Formula & Space group & System & Method & Remark & Result \\
\hline
monoclinic hafnium dioxide & - & Si_i center, optimal growth conditions for doping, Si at 0 eV on a chemical-potential scale where the pure element is 0 & r²SCAN with HSE06 band edges & a lower state may be missing; not checked against measurements & formation energy with Fermi level at valence band top (charge +2) -3.58 eV; formation energy with Fermi level at valence band top (charge +1) 1.53 eV; formation energy with Fermi level at valence band top (charge 0) 5.56 eV \\
the Ca adatom on Al-terminated I4/mmm Al4Ca(101) & - & ideal cut, lowest-energy termination & RPBE & the same calculation in r2SCAN missed its lab check on pure metals' adatoms; a lower path may exist; this ideal face wouldn't be stable in equilibrium & migration barrier (along [010]) 1.31 eV \\
Ca-Hf co-doped wurtzite AlN with 8.33% Ca and 8.33% Hf on the cation sites & - & fully relaxed, single Al40Ca4Hf4N48 SQS & DFT-HSE06 & the same calculation in r2SCAN+rVV10 missed its lab check & optical permittivity perpendicular to c 4.46; optical permittivity along c 4.67 \\
bixbyite indium sesquioxide & - & Si_In-O_i complex, charge +2, spin 1/2, on the In site with 6 O at a mean 2.19 Å, about C1 symmetry, nucleus: O with 1 O at 1.32 Å and 3 In at 2.21 to 2.49 Å, 1.32 Å from the atom with the most spin & r²SCAN on HSE06 geometries & in a test radical the isotropic part was over 25% off the all-electron value & isotropic ¹⁷O hyperfine coupling a -44.4 MHz; axial ¹⁷O hyperfine coupling b (A∥ = a + 2b) -56.9 MHz \\
Tl-substituted SiGe (F-43m, Si-site dopant fraction 6.25%, dopant concentration 1.5×10²¹ cm⁻³) & - & ordered alloy, neutral dopants in a periodic supercell, undoped r2SCAN lattice parameters, without SOC & DFT-r2SCAN & not checked against measurements & shift of the valence band edge on doping (aligned at the host's cores) 0.320 eV; spectral weight kept by the valence band edge 81 %; share of the valence band edge on Tl 8.7 %; shift of the conduction band edge on doping (aligned at the host's cores) 0.105 eV; spectral weight kept by the conduction band edge 95 %; share of the conduction band edge on Tl 2.9 % \\
methylated a-SiO2 representing SiOCH, with surface densities of 2.8 nm⁻² for Si-CH3 and 1.4 nm⁻² for OH & - & reaction O-H* + Ru(tmm)(CO)3 → O-Ru(CO)3(tmm·H)* (Ru(tmm)(CO)3 = tricarbonyl(trimethylenemethane)ruthenium) at a full inhibitor layer of butylphosphonic acid (bound by BuPO3H2 + OH* → PC4H10O3* + H2O; 0.7 per nm²), surface cell area 1.45 nm² & r²SCAN+rVV10 & one patch of a glass that a learned potential made; the slab may have a lower form & reacting H-C distance at the transition state 1.93 Å; reacting Ru-O distance at the transition state 2.75 Å; reacting O-H distance at the transition state 0.98 Å; reacting Ru-C distance at the transition state 3.15 Å \\
oxygen-vacancy–nitrogen complex near the interface of an amorphous HfO2 film on amorphous In3GaZn2O8 & - & z = 0.5 Å into amorphous In3GaZn2O8, with z = 0 at interface 2 & HISS & one site in one model; shallow levels aren't counted; includes a wider rearrangement of the stack & stable charge with the Fermi level at the VBM of amorphous In3GaZn2O8 3 e; stable charge with the Fermi level at the CBM of amorphous In3GaZn2O8 -1 e \\
BaTiO3 & P4mm & tetragonal perovskite structure, in tension along [001], other stresses relaxed & DFT-r2SCAN & in r2SCAN the structure is unstable, or nearly so, even before it's strained; the structure may change to another form before the highest stress & volume change (at 42.5% tensile strain) 23.1 %; volume change (at 45% tensile strain) 24.7 %; volume change (at 47.5% tensile strain) 26.4 %; volume change (at 50% tensile strain) 28.3 %; volume change (at 52.5% tensile strain) 31.1 %; volume change (at 53.6% tensile strain) 32.2 % \\
HfZrO4 & Pc & interstitial N, polar orthorhombic phase, Hf and Zr in alternate (001) planes, charge -2, spin 1/2, about C1 symmetry, nucleus: O with 1 N at 2.05 Å, 3 Zr at 2.12 to 2.75 Å and 1 Hf at 2.14 Å, part of the defect, 2.05 Å from the atom with the most spin & DFT-HSE06 & this charge is never the stable one & principal ¹⁷O hyperfine value (smallest in size) -54.8 MHz; principal ¹⁷O hyperfine value (middle in size) -55.2 MHz; principal ¹⁷O hyperfine value (largest in size) -157 MHz; core-polarization part of the isotropic ¹⁷O hyperfine coupling 28.5 MHz \\
the gas-phase reaction SiH3(OEt) → SiH4 + MeCHO & - & - & r²SCAN-D4//PBE0-D3(BJ) & not checked against measurements & activation enthalpy at 298 K (one step) 275.0 kJ/mol \\
the reaction Ni(Me-amd)* + H* → Ni* + HMe-amd* on Ni-terminated δ-Ni2Si(100) (axes b < a < c) & - & HMe-amd: N,N'-dimethylacetamidine, Me-amd: N,N'-dimethylacetamidinate & harmonic transition-state theory on optB88-vdW//rev-vdW-DF2 & the same calculation in rev-vdW-DF2 missed its lab check on barriers; the saddle is only one stage's, and another may be higher; DFT didn't follow the whole path & log10 of the forward rate constant in s⁻¹ (200 °C, per site at unit coverages) 5.3; log10 of the forward rate constant in s⁻¹ (300 °C, per site at unit coverages) 6.7; log10 of the forward rate constant in s⁻¹ (400 °C, per site at unit coverages) 7.6; log10 of the backward rate constant in s⁻¹ (300 °C, per site at unit coverages) 7.5 \\
CH3CHC(O)CHCHCHCH* + O* → CH2CHC(O)CHCHCHCH* + OH* step on the (111) surface of Ni & - & - & r²SCAN+rVV10//rev-vdW-DF2 & not checked against measurements; close to its periodic image, so may depend on the cell's size & reaction energy (each species adsorbed separately) -0.22 eV \\